Calculated properties

GGA-PBEsol gives the (001) surface of SrTcO3 (C2/m) (12.3 Å film) an E_vac − EF of 3.96 eV. PET-MAD-S 1.6 (machine-learned potential) gives As1 Bi3 Sb1 Se2 (P-1, no. 2) a G_Hill of 15.42 GPa, a Young's modulus (Voigt–Reuss–Hill average) of 39.90 GPa, a max. Γ phonon freq. (computed cell) of 180.3 cm^-1, an enthalpy of mixing ΔH_mix from the C2/m end members Bi3Sb2Se2 and Bi3As2Se2 of 8.724 meV/atom, a Poisson's ratio (Voigt–Reuss–Hill average) of 0.294 and a longitudinal wave speed cL in a polycrystal of 2.653 km s⁻¹. HSE gives Al1 Au1 Nb1 (P-6m2, no. 187) a computed Eg of 0.00 eV. rVV10 predicts that a freestanding sheet of Mn1 Te2 (P-3m1, no. 164) (2 layers thick) has a net magnetic moment μ of 0.96 μ_B/atom. r²SCAN gives C2 Ga1 Mg1 V4 (P-6m2, no. 187) a mean atomic volume of 12.5 Å³/atom. rev-vdW-DF2 predicts that the ThSi2-type YSi2 (110) surface (I4_1/amd, no. 141) (5.5 Å thick layer) (remark: doubtful: it includes the strain energy of another functional's geometry) has a surface energy γ of 0.99 J/m2. GAM gives a neutral S vacancy (site 1 of 3) in BaMgSiS4 (P21/m) (28-atom cell, from the pure elements) a formation energy of 2.26 eV. LDA gives the Fe (111) surface (Fm-3m, no. 225) (5.9 Å thick layer) (remark: doubtful: it includes the strain energy of another functional's geometry) a surface energy γ of 3.34 J/m2. In experiments on Fe (δ, Im-3m), the mean surface energy is 1.91 J/m² (at melting point, in argon, zero creep). HSE gives a neutral Sc vacancy (V_Sc) (site 3 of 3) in N2 Sc1 Y1 (C2, no. 5) (cell size N_atoms = 36) (remark: doubtful: the moment doesn't fit the electron count, so bands are partly filled on this k-mesh) a computed largest Eg near the Fermi energy of 0.797 eV, a computed E_LUMO − E_HOMO of 0.000 eV, a M_tot per cell of 2.25 Bohr magnetons and a highest spin moment of any atom of 0.530 Bohr magnetons. r²SCAN gives Ba2 Ga3 Ge1 (P6/mmm, no. 191) a ΔEf of -0.63 eV atom⁻¹. GGA-PBEsol predicts that the (110) surface of BaCaZnIn (F-43m) (8.3 Å film) has an average distance from each atom to its closest neighbor of 3.271 Å, a vertical distance between the film's topmost and bottommost nuclei of 5.994 Å and a minimum distance between any two atoms of 3.142 Å. SG4 predicts that Au4 In1 Si1 (P-1, no. 2) has an electronic DOS in a window of about ±0.4 eV centered on the Fermi energy of 0.329 states/eV per atom. rev-vdW-DF2 gives a Li-for-Sn substitution (Li_Sn) in 1T-SnSe2 (1-in-9 replacement) a ΔE_sub of 0.85 eV. HISS gives Cu2 Ge3 O8 (C2/m, no. 12) (remark: not the ground state) a net magnetic moment μ of 0.15 μ_B/atom. r²SCAN predicts that neutral interstitial N (N_i) in C7 Hf1 Nb2 Ta4 (C2/m, no. 12) (cell size N_atoms = 28) has a largest displacement of a host atom of 0.192 Å. r²SCAN gives the Mg5 Pt3 (101) surface (I4/mcm, no. 140) (7.0 Å thick layer) an average distance from each atom to its closest neighbor of 2.619 Å, a vertical distance between the film's topmost and bottommost nuclei of 6.188 Å and a minimum distance between any two atoms of 2.559 Å.